Formula  Space group  System  Functional  Remark  Surface energy [J/m²]
cubic Bi1 Pt1 Sb1 (110) surface  P2₁3  -  r2SCAN  -  0.86
Ta5GeB2  I4/mcm  (112) surface  r2SCAN  -  3.17
monoclinic Al1 Se3 Y1 (201) surface  Pm  -  r2SCAN  perhaps lowered by a distortion  0.39
cubic Ca6 Hf1 O8 (210) surface  Fm3̄m  -  r2SCAN  -  1.34
monoclinic Ge1 S4 Tl4 (021) surface  Cc  -  r²SCAN+rVV10  -  0.30
rhombohedral N2 Sc3 (011̄8) surface  R3̄m  -  r2SCAN  -  1.36
orthorhombic Cu1 Pr2 Rh2 (131) surface  Cmce  -  PBEsol  -  1.27
orthorhombic Au1 Tc5 Zr6 (123) surface  Immm  -  r2SCAN  -  2.27
monoclinic lithium trititanate (110) surface  P2₁/m  -  r2SCAN  -  0.83
monoclinic ordered In₀.₅GaAl₀.₅O₃ (201̄) surface  Cm  -  r2SCAN  -  1.04
cubic ordered In₀.₇₅Al₀.₂₅As (110) surface  P4̄3m  -  r2SCAN  -  0.63
beta-lithium gallium oxide (120) surface  -  -  r2SCAN  -  1.45
monoclinic Al5 As3 Se3 (512) surface  Cm  -  r2SCAN  may be polar  0.73
tetragonal Ge1 In2 S1 (101) surface  I4̄2d  -  r²SCAN+rVV10  -  0.74
NbSe5  Cmcm  (041) surface  r²SCAN+rVV10  -  0.26
α-Na₂PtO₃ (101) surface  -  -  r2SCAN  -  1.15
orthorhombic B2 Ni1 Ta1 (001) surface  Pnma  nonmagnetic calculation  r2SCAN  -  2.95
tetragonal Ag4 Ba5 Mg4 (210) surface  I4/m  -  r2SCAN  -  0.54
rhombohedral ordered Mg₀.₇₅Cd₀.₂₅Rh (112̄0) surface  R3̄m  -  r2SCAN  -  1.63
rhombohedral arsenic(III) selenide (0001) surface  R3̄m  -  r²SCAN+D4  -  0.14
γ-SrRh₂As₂ (116) surface  -  -  r2SCAN  -  0.76
cubic Co1 V1 (111) surface  Pm3̄m  -  r2SCAN  -  2.97
orthorhombic Ga2 Mg4 Sr1 (041) surface  Cmmm  -  r2SCAN  -  0.79
Sc4Ge3  I-43d  (411) surface  r2SCAN  -  1.55
orthorhombic Na5 O4 Y1 (001) surface  Immm  -  r2SCAN  -  0.59
orthorhombic Co1 Ru3 (110) surface  Cmmm  -  r2SCAN  -  2.42
tetragonal B2 Co4 Mn2 Ni1 Si1 (100) surface  P4/mbm  -  r2SCAN  -  2.64
monoclinic ordered BeSnAs₀.₅P₁.₅ (301̄) surface  C2  -  r²SCAN+rVV10  -  1.15
Ba5Ag2Bi  I4/mcm  (112) surface  r2SCAN  perhaps lowered by a distortion  0.38
tetragonal In4 Ir1 Li3 (114) surface  I4/mmm  -  r²SCAN+rVV10  -  0.94
hexagonal Ag1 Mg1 Y1 (0001) surface  P6̄2m  -  r2SCAN  -  1.07
MoRu3  P63/mmc  (10-13) surface  r2SCAN  -  2.85